First-principles data

formula, space group, system, method, remark, result
Ta5RhPt4, P4/mmm, "(101) surface, 11.1 Å film", r2SCAN+rVV10+SOC, -, calculated energy gap 0.00 eV
CaCO3-IIIb, P-1, "(001) surface, 12.4 Å film", HSE06 hybrid DFT, -, calculated energy gap 6.12 eV
Rb₂Au₂SeTe (010) surface, No. 38, 14.0 Å thin film, DFT (PBEsol), "doubtful: the cells may differ in a second way, such as a distortion that only some of them made, so their differences needn't come from the stated change", EA 2.73 eV
Zn₃S₂Se, No. 157, "Sb_Zn center (next to 4 S), with 16.7% antimony", r2SCAN meta-GGA, "doubtful: the cells may differ in a second way, such as a distortion that only some of them made, so their differences needn't come from the stated change", mean dopant–neighbour distance over the 4 closest atoms 2.826 Å
Mn₂FeB₂ (101) surface, No. 127, 5.1 Å thin film, HSE06 hybrid DFT, -, calculated energy gap 0.00 eV
RbSbTe₂ (112̄0) surface, No. 160, 6.7 Å thin film, WC, -, EA 3.21 eV
Zr6PtGe2, P31m, "neutral Pt interstitial, 27-atom cell", r2SCAN meta-GGA, -, largest atomic shift in the host crystal 0.741 Å
SrMgPd₂, No. 166, -, PET-MAD-S 1.6 (machine-learned potential), without LO-TO splitting, highest-frequency Γ mode without LO–TO splitting 286 1/cm